crystal, symmetry, system, theory, remark, result
Ge interstitial in a-Ti35Al15N50, -, "relaxed from the largest voids, site-averaged", PBEsol on r²SCAN geometries, not checked against measurements; a learned potential made the glass, solution energy referenced to bulk Ge 1.20 eV
N5 Ta4, I4/m, substitutional Li on the Ta site (Li_Ta), optB86b-vdW on r²SCAN geometries, not checked against measurements, dissolution energy of Li with elemental bulk Li and Ta as reference states 0.45 eV
Zr interstitial in a-Ru72B28, -, "relaxed from the largest voids, site-averaged", PBEsol on r²SCAN geometries, not checked against measurements; a learned potential made the glass, solution energy referenced to bulk Zr -0.80 eV
Tl interstitial in a-Al2O3, -, "net charge +3, Fermi energy at midgap, cell average over ground-state sites", DD-PBE0 on r²SCAN geometries, not checked against measurements; a learned potential made the glass, E_sol vs. isolated Tl atom 1.82 eV
Ru interstitial in a-SrTiO3, -, "net charge +1, Fermi energy at midgap, cell average over ground-state sites", DD-PBE0 on r²SCAN geometries, not checked against measurements; a learned potential made the glass, E_sol vs. isolated Ru atom -3.74 eV
titanium disilicide, Cmcm, "P interstitial (P_i), ground-state site, P source gas: P2", RPBE on rescaled r²SCAN geometries, "not checked against measurements; the lowest interstitial has a host atom off its site, which may take a high barrier to reach; in the undisturbed crystal it would dissolve less, bind to vacancies more strongly and perhaps move faster", E_sol (no ZPE) 3.55 eV; solution energy including r2SCAN zero-point energy 3.58 eV
Al1 N2 Ti1, I4_1/amd, "substitutional Re on the Ti site (Re_Ti), alloy with ordered site occupancies", RPBE on r²SCAN geometries, not checked against measurements, dissolution energy of Re with elemental bulk Re and Ti as reference states 3.94 eV
Al3 Ru2, I4/mmm, "substitutional Na on the Al site (Na_Al), most favorable crystallographically distinct site, rich conditions limited only by the pure elements or spontaneous vacancies, no other intermetallics or compounds included", optB86b-vdW on r²SCAN geometries, not checked against measurements, heat of solution of bulk sodium at the Ru-rich limit 2.31 eV; heat of solution of bulk sodium at the Al-rich limit 3.43 eV
V2N, P-31m, "Pt on V's site, rich limits set by the pure elements or spontaneous vacancies, ignoring other compounds", PBEsol on r²SCAN geometries, not checked against measurements, heat of solution of bulk platinum at the V-rich limit 3.20 eV; heat of solution of bulk platinum at the N-rich limit 1.52 eV
Ti5Si3, P63/mcm, "Cd on Ti's site, the lowest of the inequivalent sites", PBEsol on r²SCAN geometries, not checked against measurements, dissolution energy of Cd with elemental bulk Cd and Ti as reference states 1.85 eV
La interstitial in a-Ta2N, -, "relaxed from the largest voids, site-averaged", r²SCAN, "not checked against measurements; a learned potential made the glass; an estimate, as the glass settled further at some sites", solution energy referenced to bulk La 1.22 eV
titanium monosilicide, Pnma, "P interstitial (P_i), preferred site, P from PH3 with H2 evolution", RPBE on rescaled r²SCAN geometries, not checked against measurements, E_sol (no ZPE) 2.94 eV; solution energy including r2SCAN zero-point energy 2.77 eV
nickel monoaluminide, Pm-3m, substitutional vanadium on the Ni site, PBEsol on r²SCAN geometries, not checked against measurements, dissolution energy of V with elemental bulk V and Ni as reference states 1.88 eV
Mo, Im-3m, Y on Mo's site, r²SCAN, not checked against measurements, solution energy of Y relative to bulk Y 1.60 eV
molybdenum disilicide, I4/mmm, "F at a vacancy trap on the Mo sublattice, F neighboring 1 Si, incl. Mo vacancy formation, μ_F from F2(g), μ_Mo from pure Mo", RPBE on rescaled r²SCAN geometries, not checked against measurements; vacancy energies converge slowly with the cell's size in this crystal, E_sol (no ZPE) 2.26 eV; solution energy including r2SCAN zero-point energy 2.30 eV
tantalum mononitride, P-62m, Fe interstitial (Fe_i), RPBE on r²SCAN geometries, not checked against measurements; may not be converged with the cell's size, solution energy of Fe relative to bulk Fe 6.06 eV